DFT results

When a C atom (in CHF2; bonded to H and 2 F, and to C of the surface) of reacted CF2 (turned into CHF2 (with H from the slab, on C)) on CH₃-functionalized a-SiO₂ with 4.1 Si-CH₃ sites per nm² (coverage 0.69 per nm²) is calculated with PBEsol ΔSCF on r2SCAN+rVV10 geometries (remark: its lab check passed, but had no case like this; one small patch, and a learned potential made the glass; other products may be lower), the C 1s XPS peak position on a binding-energy scale zeroed at the adsorbate-free surface's vacuum level and calibrated with one measured line is 294.44 eV.